With DFT-r2SCAN, we obtain for Mo2NbTa in P4/mmm a tantalum 5d density of states at the Fermi energy per eV per tantalum atom of 0.35, a niobium 4d density of states at the Fermi energy per eV per niobium atom of 0.36 and a molybdenum 4d density of states at the Fermi energy per eV per molybdenum atom of 0.53.
With r²SCAN+rVV10, we obtain for Pb2Li3Br7 in Cmc21 a formation energy from the elements of -1.34 eV/atom.